Simulation summary

shannonite (dilead oxycarbonate), valence-band holes by HSE06 + SOC → peak relaxation-time-normalized power factor at 300 K 6.3 ×10¹⁰ W/(m K² s), peak relaxation-time-normalized power factor at 600 K 11 ×10¹⁰ W/(m K² s), peak relaxation-time-normalized power factor at 900 K 13 ×10¹⁰ W/(m K² s)
SrV10O15 (Cmce) by r2SCAN+U (remark: without LO-TO splitting) → highest phonon wavenumber at q = 0 (without LO–TO splitting) 661 cm^-1